First-principles data

DFT-r2SCAN predicts that orthorhombic Al₅N₂PSb₂ [Imm2] has a ρ_calc of 4.001 g/cc, a mean nearest-neighbour distance of 2.171 Å, a length of lattice vector a of 3.583 Å, a lattice constant b of 3.629 Å, a c of 27.92 Å and a mean distance between the nitrogen site and the 4 closest atoms of 1.980 Å.

MACE-MPA-0 (machine-learned potential) predicts that rhombohedral PbS₅Sn₄ [R-3m] has a Voigt–Reuss–Hill shear modulus of 21.68 GPa, a polycrystalline Young's modulus (Hill) of 57.50 GPa, an elastic stiffness coefficient c11 of 83.46 GPa, an elastic stiffness coefficient c12 of 36.20 GPa, an elastic stiffness coefficient c13 of 46.84 GPa and an elastic stiffness coefficient c33 of 70.50 GPa.